Computed values

compound	symmetry	system	theory	remark	result
Sc4ZrO	C2/c	(1 1 0) facet	DFT-r2SCAN	on (110), next to Sc	r²SCAN co-adsorption energy of adjacent H2 fragments -1.98 eV
In15MoTe8S16	Cm	-	HSEsol	the magnetic order is undecided	max. atomic moment 1.76 Bohr magnetons; magnetisation μ_0M 0.03 T; ferromagnetic stabilization energy relative to the lowest competing magnetic order 0.0 meV per magnetic atom